crystal; space group; case; functional; remark; result
reaction Co(iPr-amd)2* → Co(iPr-amd)* + iPr-amd* on Co/Si-terminated CoSi(100) precovered with 1.9 N(CH3)2 per nm²; -; 1.56 nm² cell, iPr-amd: N,N'-diisopropylacetamidinate; harmonic transition-state theory on optB88-vdW//rev-vdW-DF2; "the same calculation in rev-vdW-DF2 missed its lab check on clean surfaces' barriers; the barrier may be far too high, as the path may not begin at the reactant's lowest pose; the surface itself rearranges; the layer rearranges into a higher form than its reference, and a lower one may exist; only an estimate, as no saddle converged; may be too fast, as any rise to the separated fragments isn't counted"; base-10 logarithm of the reaction probability per incident gas molecule at 300 °C, if not blocked by the layer -4.3
rhombohedral AlF3; -; manganese in an interstitial position; DD-RSH-CAM; "a lower state may be missing; the carriers may be the host's own; a charge may not be stable; the guest may have taken a host atom's site; a further charge may be stable; this method missed its lab check"; upper limit of the stable charge-state range 5 e
V_Al near the Al0.25Ga0.75N/GaN(0001) interface, with the Al0.25Ga0.75N pseudomorphic; -; 1.6 Å into the Al0.25Ga0.75N from interface 1, the Ga face, (0001), of GaN against Al0.25Ga0.75N, at a site bonded to 4 N, Fermi level at the VBM of GaN, against fcc Al; HSE06 hybrid DFT; "one site in one model; the defect moves or rebonds away from this site; a hybrid's energy for a metal is a doubtful reference; not checked against measurements"; "E_f (q = +4) 7.00 eV; E_f (q = +3) 7.03 eV; E_f (q = +2) 7.99 eV"
ordered Hf0.5Zr0.5O2; Pc; defect pair of a magnesium-on-hafnium substitution and an oxygen vacancy defect, polar orthorhombic phase, Hf and Zr in alternate (001) planes, charge -1, spin 1/2, on the O site with 2 Hf and 1 Zr at a mean 2.11 Å, about C1 symmetry, nucleus: Hf with 6 O at 2.01 to 2.23 Å, 3.58 Å from the atom with the most spin; r2SCAN on HSE06 geometries; the isotropic part lacks core polarization; "¹⁷⁷Hf isotropic hyperfine parameter a_iso 82.2 MHz; ¹⁷⁷Hf anisotropic hyperfine parameter b (A∥ = a + 2b) 9.10 MHz"
HfO2; Pca21; N on O's site next to Sc on Hf's site, charge +3, at a 3-fold site of O, C1 symmetry, atom: the defect's N, with 2 O, 1 Sc and 1 Hf as neighbours; r2SCAN meta-GGA; -; "largest wavenumber from the one-atom partial Hessian (rest of the lattice frozen) 916 1/cm; single-atom vibrational frequency along the axis of intermediate stiffness with all other atoms frozen 722 1/cm; Einstein wavenumber along the softest principal axis (all other atoms fixed) 421 1/cm"
Ta(110) (clean surface); -; "F atom (bonded to 3 Ta of the surface; one of 3 alike) of reacted ClF3 (split into Cl (on Ta) and 3 × F (on Ta)), adsorbed at an areal density of 0.81/nm²"; r2SCAN+rVV10; other products may be lower; "closest F–Ta contact distance to the surface 2.20 Å; maximum F–Ta bond distance to the substrate 2.24 Å; height h above the top non-H atom of the adsorbate-free slab 1.4 Å"
ligand redistribution Hf(CH3)I3(g) + Al(CH3)3(g) → Hf(CH3)2I2(g) + Al(CH3)2I(g); -; -; collision-limit rate theory on CCSD(T)//ωB97X-D3(BJ); "not checked against measurements; no saddle was found, and the real rate may be far lower"; "log10 of an upper limit on the rate constant (cm³ molecule⁻¹ s⁻¹) at 100 °C in the high-pressure limit -11.9; log10 of an upper limit on the rate constant (cm³ molecule⁻¹ s⁻¹) at 200 °C in the high-pressure limit -11.1; log10 of an upper limit on the rate constant (cm³ molecule⁻¹ s⁻¹) at 300 °C in the high-pressure limit -10.6; log10 of an upper limit on the rate constant (cm³ molecule⁻¹ s⁻¹) at 400 °C in the high-pressure limit -10.3"
decomposition of surface-bound Rh(CH2CHCH2)(CO)2 to surface-bound Rh(CH2CHCH)(CO)2 and H on Rh(211) with 1.9 coadsorbed CH2CHCH2 per nm²; -; A = 1.07 nm²; RPBE//rev-vdW-DF2; the layer rearranges into a higher form than its reference, and a lower one may exist; activation barrier relative to the adsorbed reactant 0.42 eV
a single Ni adatom on Mo(110) under 1.5% of biaxial compression; -; -; r2SCAN+rVV10; this method missed its lab check on metal adatoms; ΔE_ads from the free atom (negative = exothermic) -4.490 eV
amorphous oxide with a metal composition of In:Ga:Zn = 5:1:6; -; "Ga atom (bonded to 5 O; to 4 O without the defect; 3.47 Å from the defect) at an O vacancy holding two H (charge 0; as two H on metals; the missing O was bonded to 4 Zn; nearest metals Zn at 1.9 Å, Zn at 1.9 Å, Zn at 1.9 Å, Zn at 2.2 Å and Ga at 3.5 Å)"; HSE06 on r2SCAN geometries; "such values missed their lab check; a learned potential made the glass"; ⁷¹Ga quadrupole coupling constant (C_Q) -13.3 MHz
Cu substituting Co at the coincidence heterointerface of B20-structure CoSi(001) with O-terminated α-quartz SiO2(0001); -; interfacial solute density of one atom per 1.54 nm², 8:7 surface cells in coincidence at 0°, SiO2 side strained by 2.9% and 1.8%; r2SCAN meta-GGA; "this method missed its lab check; an idealized interface, with no sites tried inside the SiO2; the partner has distorted; r2SCAN probably overstates its magnetism; the host has moments that may be an artifact; the interface was relaxed in a higher electronic state; the fracture surfaces are metastable; the conductor would break within itself first; the bare oxygen-rich face may have a lower form"; "Rice-Wang embrittlement energy per solute atom, signed negative for embrittlers and positive for cohesion enhancers, solute ending up on the CoSi fracture surface -0.16 eV; solute effect on work of separation, ΔW_sep per unit area, solute on the CoSi cleavage surface -0.02 J m-2"
amorphous In-Ga-O with In:Ga = 3:1; -; "O atom (bonded to 2 In and 1 Ga; 2.24 Å from the defect) at an O vacancy holding one H (charge +1; as H on metal; the missing O was bonded to 3 In and 1 Ga; nearest metals In at 2.0 Å, In at 2.1 Å, Ga at 2.1 Å, In at 2.7 Å and Ga at 3.7 Å)"; r2SCAN meta-GGA; "not checked against measurements; a learned potential made the glass; without the cell's charged background, about 0.2 eV higher per unit of positive charge; with the core hole its sign may differ"; "ΔE_B(O 1s, initial state) with respect to the pristine-film O average 0.26 eV; initial-state ΔBE(O 1s) vs. the same atom without the defect 0.32 eV"
reaction of 5 MoO2Cl2, 3 SiCl4 and 21 H2, all gaseous, to give solid Mo5Si3 plus 22 HCl and 10 H2O in the gas phase; -; -; CCSD(T) with measured sublimation enthalpies and rev-vdW-DF2's formation energy of the solid; -; ΔH(298 K) of reaction 2.03 eV
beryllium and germanium co-doped AlN, hexagonal BN-like polymorph with planarity enforced, 16.7% and 16.7% of cation sites respectively; -; 0 GPa, Al32Be8Ge8N48 quasirandom supercell, single configuration; r2SCAN+rVV10; -; "N effective coordination number 4.1; average length of bonds to N 1.894 Å"
V_O in a-In-Ga-O (In:Ga = 1:5); -; averaged over sites; DD-PBE0; "a learned potential made the glass; not checked against measurements"; lowest one-hop vacancy diffusion barrier, q = +2 0.80 eV
SiH2I adsorbate on the Ni/Si-terminated NiSi(111) surface carrying 1.9 C2H5C5H4 per nm²; -; A = 1.54 nm²; rev-vdW-DF2; -; "d_min(Si_ads-Si_surf) 2.35 Å; internal Si-H bond length of the adsorbate 1.50 Å; internal Si-I bond length of the adsorbate 2.51 Å"
Langmuir–Hinshelwood step IrCl(CO)3* + Al* → Ir(CO)3* + AlCl* on the (111) surface of Ir precovered with 11.6 Al per nm²; -; A = 1.03 nm²; harmonic transition-state theory on optB88-vdW//rev-vdW-DF2; "the same calculation in rev-vdW-DF2 missed its lab check on clean surfaces' barriers; the surface itself rearranges; an adsorbed state may be short-lived; it may split as it lands; the layer rearranges into a higher form than its reference, and a lower one may exist; the barrier may be too high, as the path starts above the reactants' lowest state; the search may have missed a lower arrangement of the layer; the path may rise further; only an estimate, as no saddle converged; may be too fast, as any rise to the separated fragments isn't counted"; "log10 of the site-normalized forward rate constant in s⁻¹ at unit coverages, 200 °C -2.0; log10 of the site-normalized forward rate constant in s⁻¹ at unit coverages, 300 °C 0.6; log10 of the site-normalized forward rate constant in s⁻¹ at unit coverages, 400 °C 2.4"
Al(CH3)2F(ads) → Al(CH3)2(ads) + F(ads) on Al-terminated NiAl(100); -; -; harmonic transition-state theory on r2SCAN+rVV10//rev-vdW-DF2; the same calculation in rev-vdW-DF2 missed its lab check on barriers; "log10 of the rate constant of the forward reaction in s⁻¹ at 200 °C 7.6; log10 of the rate constant of the forward reaction in s⁻¹ at 300 °C 8.7; log10 of the rate constant of the forward reaction in s⁻¹ at 400 °C 9.5; log10 k_b (s⁻¹ per site, unit coverages) at 300 °C 6.3; log10 of the reactive sticking probability at 300 °C 0.0"
freestanding ZrO2 membrane with (101) faces and 8 cation layers, derived from the polar oIII polymorph (Pca2_1); -; c as the polar axis, uptake of 3 NH3 per surface in a 37 Å² cell; r2SCAN+rVV10; "not checked against measurements; it may have no barrier to the lower form; only metastable"; relative change in interlayer spacing from the bulk value for cation layers 5 and 6 (layer 1 at the positive face of the polarisation) 2.0 %
Cl substituting for Si at the coincidence interface of tetragonal MoSi2(110) with TiN(001); -; one solute atom per 1.06 nm², matched at 6:12 surface cells, rotated by 1.7°, TiN strained by 2.7% and -3.8%; RPBE; "not checked against measurements; an idealized interface, with no sites tried inside the TiN"; lowest segregation energy, referenced to a substitutional site in bulk MoSi2 (negative values favour segregation) -2.34 eV
the aqueous reaction HOCl + GeH(SiH3)3 → HCl + GeH(SiH3)2(OSiH3); -; undissociated molecules at 1 mol/L in pure water, no explicit solvent; DLPNO-CCSD(T)/CBS//B3LYP-D4 plus ωB97M-V/SMD solvation; checked against only a few measurements; Gibbs free energy of reaction at 25 °C -325.1 kJ/mol
bare Si0.5Ge0.5(100), with buckled dimers (p(2×2)); -; recoil ejection of Si from the surface, kick along the outward normal to the Si atom, which has 3 Si-Ge and 1 Si-Si bonds to the surface and lies 1.55 Å below the highest atom, 1.22 nm² cell at 0 K, one trajectory after a recoil of 9.686 eV; r2SCAN molecular dynamics; -; "net upward shift of the silicon atom 61.34 fs into the trajectory 3.56 Å; net upward shift of the silicon atom 75.01 fs into the trajectory 4.03 Å; net upward shift of the silicon atom 94.04 fs into the trajectory 4.56 Å; net upward shift of the silicon atom 116.33 fs into the trajectory 5.06 Å"
model 2 of the amorphous SiO2/amorphous InGaZnO4 heterostructure; -; "In atom (bonded to 5 O at 2.06 to 2.27 Å and 1 F at 2.37 Å; bonded to the added F; 2.6 Å into the amorphous InGaZnO4 from the interface) at an O vacancy with added F (charge +1; 1.9 Å into the amorphous InGaZnO4 from the interface) in a stack"; r2SCAN ΔSCF on HSE06 geometries; "atoms' shifts narrowly missed their lab check; one small model of the interface"; ΔBE (In 3d, same atom, with defect minus without) 0.29 eV
β-Si3N4(0001) with 6.0 NH2 and 6.0 NH per nm²; -; band of the N-H stretch of weakly hydrogen-bonded NH2 bonded to Si (one mode per cell) at the reacting site before the step N-HfCl2(NH2)* + NH3 → N-HfCl(NH2)2* + HCl (earlier: HfCl4 binds at N-H and loses Cl as HCl, then NH3 replaces the grafted group's Cl with NH2, releasing HCl), 1.5 nm² cell; r2SCAN+rVV10; such values missed their lab check in r2SCAN+rVV10; "harmonic frequency 3362 1/cm; harmonic wavenumber with deuterium substituted for hydrogen 2444 1/cm"
aqueous conversion of [Hg(C5H7O2)(H2O)3]⁺ (roughly seesaw, singlet, ligand bound by 1 C) to [Hg(C5H7O2)(H2O)2]⁺ (T-shaped, singlet, ligand bound by 1 C); -; "balanced by liquid water; ligand, in any protonation state: acetylacetonate"; ωB97M-V/SMD//B3LYP-D4 with no outer waters; not checked against measurements; standard Gibbs free energy change at 25 °C 2.0 kJ/mol
SiHI2* → SiHI* + I* on Si/Ti-terminated Ti5Si3(0001); -; -; optB88-vdW//rev-vdW-DF2; "the same calculation in rev-vdW-DF2 missed its lab check; the program warned about an electronic state; further bonds break past the saddle"; activation barrier relative to the adsorbed reactant 0.84 eV
thermal ALD, film: CoSi2, starting surface: CoSi2(110), mixed Co/Si termination, pulse sequence: CoCl2, SiH3CH3; -; doses: 10 Pa for 2 s then 100 Pa for 10 s, with 5 s purges; a mean-field microkinetic model on rev-vdW-DF2 (worse than guessing on published processes); "this model missed its lab check; growth may be false or begin too cold, as the functionals may put it too far downhill; growth from the precursor alone may be false; some by-products' volatility is assumed; saturation is unsure, as dense layers rebuild the surface; self-limited growth, off the film's composition, with solid C favoured; growth may be false, as a reactant would probably just condense"; "net Co deposition per ALD cycle at 200 °C 11 atoms/nm²; net Si deposition per ALD cycle at 200 °C 0.0075 atoms/nm²"
intermediate in the insertion reaction TiI4 + GeH2 → Ti(GeH2I)I3 in the gas phase; -; spin singlet, original and newly formed bonds coexisting; ωB97X-D3(BJ); -; "d(Ti–I) for the bond broken by the reaction 2.69 Å; Mayer bond order of the Ti–I bond broken in the reaction 0.84; titanium–germanium distance for the bond that the reaction forms 2.44 Å; Ti–Ge Mayer BO (bond made in the reaction) 0.82; germanium–iodine distance for the bond that the reaction forms 2.75 Å; Ge–I Mayer BO (bond made in the reaction) 0.48"
gas-phase silylation Co(acac)2 + Si2H6 → Co(SiH3)(acac) + SiH3OC(CH3)(CHC(CH3)(O)); -; acac: acetylacetonate; transition-state theory with Eckart tunneling on ωB97M-V//ωB97X-D3(BJ); not checked against measurements; "decadic logarithm of the reaction rate constant in cm³ per molecule per second at 100 °C in the high-pressure limit -30.6; decadic logarithm of the reaction rate constant in cm³ per molecule per second at 200 °C in the high-pressure limit -27.3; decadic logarithm of the reaction rate constant in cm³ per molecule per second at 300 °C in the high-pressure limit -25.1; decadic logarithm of the reaction rate constant in cm³ per molecule per second at 400 °C in the high-pressure limit -23.5"
amorphous In-Zn-O with In:Zn = 1:1; -; O atom (of those within 4 Å) whose 1s level changes most at an O vacancy (charge +2); LAK with a full core hole on r2SCAN geometries; "such values missed their lab check; a learned potential made the glass; some sites aren't minima in HSE06; some sites include a lasting rearrangement of the glass"; "mean O K-edge absorption onset over 32 sites (cross-section threshold 0.25 Mb, 1 eV broadening, calibrated to the measured ZnO peak) 531.27 eV; photon energy at which the O K-edge absorption cross-section rises to 0.25 Mb (lowest of 32 sites, 1 eV broadening, calibrated on the experimental ZnO peak) 530.06 eV; onset energy E_onset of the O K absorption edge at 0.25 Mb (largest of 32 site values, 1 eV broadening, calibrated against the measured ZnO peak) 532.11 eV; standard deviation (1σ) of the O K-edge absorption onset over 32 sites 0.42 eV; mean O K-edge absorption threshold energy over the 9 sites coordinated to 2 In and 2 Zn (defined at 0.25 Mb, 1 eV broadening, energy axis calibrated on the measured ZnO peak) 531.38 eV; O K-edge onset for O bonded to 3 In (σ = 0.25 Mb, 1 eV broadening, calibrated to expt. ZnO peak, avg. of 4 sites) 530.95 eV"
amorphous SiO2 of ordinary density, built by bond switching; -; one HF molecule, at one cell's bottleneck, in a ring of 7 Si and 7 O atoms, centred 2.41 Å from the nearest atom of the undisturbed glass, closest contact H to O 1.66 Å; transition-state theory on r2SCAN+rVV10; "not checked against measurements; the glass is a bond-switching model; may hold only below about 10^3 Pa; uncertain by an order of magnitude or more; a real film may be far more permeable"; decimal logarithm of the permeability P (mol m⁻¹ s⁻¹ Pa⁻¹) of that simulation cell in the dilute-gas limit at 25 °C -12.6
post-reaction complex of the ligand exchange RhF6 + TiCl4 → RhClF5 + TiCl3F in the gas phase; -; spin quartet; r2SCAN-D4//ωB97X-D3(BJ); not checked against measurements; H − H(separated reactants) at 298 K -146.9 kJ/mol